* Hg8S3Se4Te (P4/mmm): r²SCAN (remark: doubtful) DOS within ~0.4 eV of EF 0.374 states/eV per atom
* hexagonal Mn₃FeCoGe₃ (P6₃22, #182): PBEsol DOS within ~0.4 eV of EF 0.910 states/eV per atom, electron spin polarization in an energy window around EF -47.40 %, maximum local spin moment 2.838 μ_B
* trigonal SrEu₂Al₆Ge₆ (P3̄1m, #162): r²SCAN DOS within ~0.4 eV of EF 0.957 states/eV per atom, electron spin polarization in an energy window around EF 90.41 %, maximum local spin moment 6.480 μ_B
* tetragonal Fe₇Pd₉ (I4/mmm, #139), +0.5% biaxial strain in the (110) plane: r²SCAN (remark: not the ground state) DOS within ~0.4 eV of EF 0.945 states/eV per atom, electron spin polarization in an energy window around EF -17.57 %, maximum local spin moment 3.436 μ_B, total energy per atom referenced to zero strain 0.535 meV atom⁻¹, mean in-plane stress (negative in compression) 1.256 GPa